Crystal; Symmetry; System; Theory; Magnetic moment per atom [μ_B/atom]
Rh-Co compound RhCo; R-3m, no. 166; pressure: 8 GPa; PBEsol; 0.96
manganese nickel oxide MnNiO2; C2/m, no. 12; cell parameters taken from FeNiO2; PBE; 0.00